Within r2SCAN+rVV10//rev-vdW-DF2, the Mo(OH)F4 + H → MoF4 + H2O reaction with all species adsorbed on Mo(110) (remark: this method puts whole depositions too far uphill) is found to have a reaction energy for separately adsorbed reactants and products of 1.02 eV.

The reaction [C5H6O2]H* + TiCl4 → [C5H6O2]TiCl3* + HCl at a full inhibitor layer of acetylacetone (enol) (bound by Hacac → C5H7O2* + ½ H2; 2.5 per nm²) on bare Ru(0001) (1.57 nm² cell) was studied in optB88-vdW//r2SCAN+rVV10 (remark: not checked against measurements), where its ΔE_r for non-interacting reactants going to non-interacting products equals -0.02 eV.